Within SevenNet-l3i5 (machine-learned potential), In3CuPd4 [P4/mmm] is found to have an average volume per atom of 17.0 Å^3/atom. Ga10Ru4CaSr [C2/m] was studied in HISS, where its average volume per atom equals 18.1 Å^3/atom.